Cu3Ag [P63/mmc] by EAM (force field) => min. optical phonon freq. at Γ (imag. as negative) 51.67 cm-1
Ti5Pt [C2/m] by PET-OMat-S (machine-learned potential) => min. optical phonon freq. at Γ (imag. as negative) 67.45 cm-1